Calculated properties

NaCu2Mn2V3O12 in C2/c, no. 15 | r2SCAN meta-GGA | formation energy from the elements -2.12 eV atom⁻¹